| crystal | space group | method | formation enthalpy [eV/atom] |
|---|---|---|---|
| sodium yttrium sulfide | P3̄m1, trigonal | DFT-LDA | -2.10 |